MgGa2Bi (space group P4/mmm) / r2SCAN / imaginary part of the interband dielectric function at 3 eV 13 / imaginary part of the interband dielectric function at 5 eV 3.2
Au2PtIn (space group I-4m2) / r2SCAN / imaginary part of the interband dielectric function at 0.5 eV 39 / imaginary part of the interband dielectric function at 0.75 eV 33 / imaginary part of the interband dielectric function at 1 eV 18 / imaginary part of the interband dielectric function at 1.25 eV 13 / imaginary part of the interband dielectric function at 1.5 eV 11 / imaginary part of the interband dielectric function at 2 eV 13
Ti7Co3 (space group P63mc) / r2SCAN / imaginary part of the interband dielectric function at 3 eV 22 / imaginary part of the interband dielectric function at 5 eV 8.1
Ho4CoCd (space group F-43m) / r2SCAN / imaginary part of the interband dielectric function at 3 eV 13 / imaginary part of the interband dielectric function at 5 eV 4.8
YScMo2C3 (space group Cm) / r2SCAN / imaginary part of the interband dielectric function at 0.5 eV 38 / imaginary part of the interband dielectric function at 0.75 eV 34 / imaginary part of the interband dielectric function at 1 eV 25 / imaginary part of the interband dielectric function at 1.25 eV 24 / imaginary part of the interband dielectric function at 1.5 eV 20 / imaginary part of the interband dielectric function at 2 eV 15
La2Cu6P5 (space group I4/mmm) / r2SCAN / imaginary part of the interband dielectric function at 3 eV 11 / imaginary part of the interband dielectric function at 5 eV 8.6
Y8SiSe4S3 (space group R-3m) / r2SCAN / imaginary part of the interband dielectric function at 3 eV 4.0 / imaginary part of the interband dielectric function at 5 eV 6.1
Ba3Ga4Sn4 (space group Immm) / r2SCAN / imaginary part of the interband dielectric function at 0.5 eV 44 / imaginary part of the interband dielectric function at 0.75 eV 26 / imaginary part of the interband dielectric function at 1 eV 19 / imaginary part of the interband dielectric function at 1.25 eV 17 / imaginary part of the interband dielectric function at 1.5 eV 18 / imaginary part of the interband dielectric function at 2 eV 21